r2SCAN+U run on CuMg14ZnO16 (space group Pmmm) finished: ρ_calc = 4.03 g/cm³, ΔE vs. competing phases = 16 meV/atom
DFT-PBEsol run on MnFe3Al4 (space group P4/mmm) finished: ρ_calc = 5.83 g/cm³, ΔE vs. competing phases = 20 meV/atom, density of states at the Fermi energy = 0.91 per eV per atom